Computed values

Calculations on AlGe4Si5 (No. 82) (NSP calculation) with DFT-r2SCAN yield an energy of formation of 0.07 eV per atom. With DFT-r2SCAN, we obtain for Ba3Mg4Ge4 (I4/mmm) a net moment of 0.00 μB per atom. Calculations on AlBaHSn (No. 156) with DFT-r2SCAN yield a volume of 24.5 Å³ per atom. With DFT-r2SCAN, we obtain for Li3Se8TaZn4 (No. 81) a density of 4.78 g/cm³, an energy above competing phases of 52 meV/atom and a cohesive energy of 3.39 eV/atom. With r2SCAN+rVV10, we obtain for Au2K3Pt (No. 63) an energy of formation of -0.13 eV per atom. With r2SCAN+rVV10, we obtain for O4Sr2Ta (No. 139) a theoretical band gap of 0.00 eV. With DFT-r2SCAN, we obtain for MgPb3 (Immm) a volume of 28.7 Å³ per atom. With DFT-HSE06, we obtain for O4SiTi (No. 65) a theoretical band gap of 2.67 eV. With r2SCAN+rVV10, we obtain for LiSrSb (Pnma) a density-of-states mass of the electrons of 0.62 mₑ, an electron mass in the lightest direction of 0.20 mₑ, an electron mass in the heaviest direction of 1.24 mₑ, an electrons' distance to the next band at their edge of 0.56 eV, a density-of-states mass of the holes of 0.41 mₑ and a hole mass in the lightest direction of 0.18 mₑ. With DFT-r2SCAN, we obtain for O4OsPt (No. 65) a net moment of 0.00 μB per atom. With vdW-DF-cx, we obtain for TlHS (Cmc21) a net moment of 0.00 μB per atom. With DFT-r2SCAN, we obtain for Sn2Sr (No. 194) a density of 5.32 g/cm³, a cohesive energy of 3.29 eV/atom and a states at Fermi level of 0.26 per eV per atom.